P21 HfZrO4(001) [ferroelectric hafnia (100)] on I-42d CuBS2(101); r²SCAN+rVV10 with HSE06 band edges; valence-band edge of HfZrO$_4$ above that of CuBS$_2$ -3.12 eV; conduction-band edge of HfZrO$_4$ above that of CuBS$_2$ -0.134 eV
MgO(100) with a PbSe(100) overlayer; r²SCAN+rVV10; separation work 0.477 J/m^2; shortest interfacial contact distance 3.12 Å; interfacial dipole -0.122 eV
CdBr2 on SbI3; r²SCAN+rVV10; binding energy per unit area 9.17 meV/Å^2; interfacial distance 3.67 Å; interfacial dipole -0.0136 eV
AlPd$_2$Er$_6$ [Immm]; r²SCAN; mass of Mg taken up in step 1 relative to initial sample mass 2.0 %
alpha-ThSi2-type lanthanum disilicide; r²SCAN; average volume per atom 21.9 Å3/atom
CuInSe$_2$(101) grown on AlSb(110); r²SCAN+rVV10 with HSE06 band edges; valence-band edge of CuInSe$_2$ above that of AlSb -0.285 eV; conduction-band edge of CuInSe$_2$ above that of AlSb -1.10 eV
GaAs/Ga$_{0.625}$In$_{0.375}$As interface, strained to In$_{0.125}$Al$_{0.875}$As (001); HSE06+SOC; conduction-band edge of Ga0.625In0.375As above that of GaAs -0.294 eV; valence-band edge of GaAs above that of Ga0.625In0.375As -0.0560 eV; calculated band gap of GaAs 1.14 eV; calculated band gap of Ga0.625In0.375As 0.788 eV
Ccce AuSn4(010) on P4/nmm Bi2OS2(001); r²SCAN+rVV10 with HSE06 band edges (remark: this method failed a lab check: a barrier's change between two metals on one substrate); p-type Schottky barrier 1.44 eV